At the SCAN level, BaHgO2 [R-3m] (-1.5% biaxial strain in the (0001) plane) shows a strain energy Es of 2.467 meV atom⁻¹ and a mean biaxial stress (tension positive) of -0.993 GPa.